Calculated properties

Crystal  Symmetry  Method  a-axis length [Å]  Cell parameter along the b axis [Å]  Length of lattice vector c [Å]
Ag3Bi4MgSr2  C222, no. 21  DFT-PBEsol  6.760  6.789  12.22